Simulation summary

Formula & Symmetry & Theory & Remark & Highest phonon wavenumber at q = 0 (without LO–TO splitting) [cm^-1] \\
\hline
cubic MnCoZn6 & No. 225 & MACE-MPA-0 (machine-learned potential) & without LO-TO splitting & 238 \\
Ga4Al2P3As3 & Pm & GFN1-xTB (tight binding) & without LO-TO splitting & 380 \\